{"compound": "gas-phase oxidative addition Rh(MeCp) + SiH4 → RhH(MeCp)(SiH3)", "method": "collision theory for hard spheres 5 Å across", "remark": "not checked against measurements; no saddle was found, and the real rate may be far lower; one step's saddle wasn't found in DFT; needs a change of spin, so may be far slower; may be far slower at low pressure", "upper bound on log10(k∞/cm³ molecule⁻¹ s⁻¹) on the singlet surface at 100 °C": -9.4, "upper bound on log10(k∞/cm³ molecule⁻¹ s⁻¹) on the singlet surface at 200 °C": -9.3, "upper bound on log10(k∞/cm³ molecule⁻¹ s⁻¹) on the singlet surface at 300 °C": -9.3, "upper bound on log10(k∞/cm³ molecule⁻¹ s⁻¹) on the singlet surface at 400 °C": -9.2}
{"compound": "homogeneous gas reaction in which NbH3F2 and BH3 swap ligands to yield NbH4F and BH2F", "method": "collision-limit rate theory on ωB97M-V//ωB97X-D3(BJ)", "remark": "not checked against measurements; no saddle was found, and the real rate may be far lower; one step's saddle wasn't found in DFT; the pair may be trapped as a complex", "log10 rate constant (upper bound, cm3 molecule-1 s-1, 100 °C, high-P limit)": -19.2, "log10 rate constant (upper bound, cm3 molecule-1 s-1, 200 °C, high-P limit)": -16.8, "log10 rate constant (upper bound, cm3 molecule-1 s-1, 300 °C, high-P limit)": -15.2, "log10 rate constant (upper bound, cm3 molecule-1 s-1, 400 °C, high-P limit)": -14.1}
{"compound": "gas-phase oxidative addition Rh(EtCp) + CH3CH2I → Rh(C2H5)(EtCp)I", "method": "collision theory for hard spheres 5 Å across", "remark": "not checked against measurements; no saddle was found, and the real rate may be far lower; needs a change of spin, so may be far slower; another path, which needs no crossing of spins, may set the rate; may be far slower at low pressure; backside and radical paths weren't searched", "upper bound on log10(k∞/cm³ molecule⁻¹ s⁻¹) on the singlet surface at 100 °C": -9.6, "upper bound on log10(k∞/cm³ molecule⁻¹ s⁻¹) on the singlet surface at 200 °C": -9.6, "upper bound on log10(k∞/cm³ molecule⁻¹ s⁻¹) on the singlet surface at 300 °C": -9.5, "upper bound on log10(k∞/cm³ molecule⁻¹ s⁻¹) on the singlet surface at 400 °C": -9.5}
{"compound": "the gas-phase protolysis Zr(OH)2F2 + H2O → Zr(OH)3F + HF", "method": "collision-limit rate theory on ωB97M-V//ωB97X-D3(BJ)", "remark": "this method missed its lab check on rates; no saddle was found, and the real rate may be far lower", "log10 rate constant (upper bound, cm3 molecule-1 s-1, 100 °C, high-P limit)": -16.3, "log10 rate constant (upper bound, cm3 molecule-1 s-1, 200 °C, high-P limit)": -14.7, "log10 rate constant (upper bound, cm3 molecule-1 s-1, 300 °C, high-P limit)": -13.6, "log10 rate constant (upper bound, cm3 molecule-1 s-1, 400 °C, high-P limit)": -12.9}
{"compound": "the gas-phase protolysis InCl3 + CH3CH2OH → In(CH3CH2O)Cl2 + HCl", "method": "collision-limit rate theory on PBE0-D3(BJ)//ωB97X-D3(BJ)", "remark": "the same calculation in ωB97M-V missed its lab check on rates; no saddle was found, and the real rate may be far lower", "log10 rate constant (upper bound, cm3 molecule-1 s-1, 100 °C, high-P limit)": -21.0, "log10 rate constant (upper bound, cm3 molecule-1 s-1, 200 °C, high-P limit)": -18.7, "log10 rate constant (upper bound, cm3 molecule-1 s-1, 300 °C, high-P limit)": -17.2, "log10 rate constant (upper bound, cm3 molecule-1 s-1, 400 °C, high-P limit)": -16.1}
{"compound": "homogeneous gas-phase protolytic reaction between Ti(NH2)F3 and NH3 producing Ti(NH2)2F2 and HF", "method": "collision-limit rate theory on CCSD(T)//ωB97X-D3(BJ)", "remark": "the same calculation in ωB97M-V missed its lab check on rates; no saddle was found, and the real rate may be far lower", "log10 rate constant (upper bound, cm3 molecule-1 s-1, 100 °C, high-P limit)": -22.1, "log10 rate constant (upper bound, cm3 molecule-1 s-1, 200 °C, high-P limit)": -19.4, "log10 rate constant (upper bound, cm3 molecule-1 s-1, 300 °C, high-P limit)": -17.5, "log10 rate constant (upper bound, cm3 molecule-1 s-1, 400 °C, high-P limit)": -16.2}
{"compound": "oxidative addition Pt(CH3)2(CO)(g) + SiH2Cl2(g) → PtH(SiHCl2)(CH3)2(CO)(g)", "method": "collision-limit rate theory on ωB97M-V//ωB97X-D3(BJ)", "remark": "this method missed its lab check on rates; no saddle was found, and the real rate may be far lower; may be far slower at low pressure; the bond is only partly broken in the product", "log10 rate constant (upper bound, cm3 molecule-1 s-1, 100 °C, high-P limit)": -9.6, "log10 rate constant (upper bound, cm3 molecule-1 s-1, 200 °C, high-P limit)": -9.5, "log10 rate constant (upper bound, cm3 molecule-1 s-1, 300 °C, high-P limit)": -9.5, "log10 rate constant (upper bound, cm3 molecule-1 s-1, 400 °C, high-P limit)": -9.5}
{"compound": "the gas-phase abstraction Si(CH3)3(N(CH3)2) + Br → Si(CH2)(CH3)2(N(CH3)2) + HBr", "method": "collision-limit rate theory on PW6B95-D3(BJ)//ωB97X-D3(BJ)", "remark": "no saddle was found, and the real rate may be far lower", "log10 rate constant (upper bound, cm3 molecule-1 s-1, 100 °C, high-P limit)": -16.1, "log10 rate constant (upper bound, cm3 molecule-1 s-1, 200 °C, high-P limit)": -14.3, "log10 rate constant (upper bound, cm3 molecule-1 s-1, 300 °C, high-P limit)": -13.1, "log10 rate constant (upper bound, cm3 molecule-1 s-1, 400 °C, high-P limit)": -12.3}